When a free-standing (-101) film of 8 cation layers cut from monoclinic (P21/c) HfO2 (with 2 H2O taken up on each face per 35 Å² cell) is calculated with r2SCAN+rVV10 (remark: not checked against measurements), the mean cation–H<sub>2</sub>O bond distance for 1-fold coordinated H<sub>2</sub>O at the surface is 2.25 Å and the average net charge from Bader analysis of surface H<sub>2</sub>O coordinated to 1 metal center is 0.02 e.
When a free-standing (101) film of 4 cation layers cut from polar orthorhombic (Pca21) Hf0.5Zr0.5O2 (polar axis c, Hf and Zr in alternate planes, with 3 H2O taken up on each face and 1 × (H⁺ taken off on the positive face and H⁺ added on the negative face) per 37 Å² cell) is calculated with r2SCAN+rVV10 (remark: not checked against measurements), the mean M–(μ_1-H<sub>2</sub>O) distance on the P− side is 2.35 Å and the mean Bader charge of H<sub>2</sub>O ligands bound to 1 cation on the face at the negative end of the polarization is 0.00 e.
When an unsupported 5-cation-layer (111) slab cleaved from ferroelectric o-ZrO<sub>2</sub> (Pca21) (polar axis: c, adsorbed HCl: 3 per face, cell area: 46 Å²) is calculated with r2SCAN+rVV10 (remark: not checked against measurements; it may have no barrier to the lower form; only metastable), the average M–H<sub>2</sub>O bond length for H<sub>2</sub>O attached to 1 metal center at the P+ surface is 2.30 Å and the mean Bader charge on H<sub>2</sub>O bonded to 1 cation at the positive polar face is 0.01 e.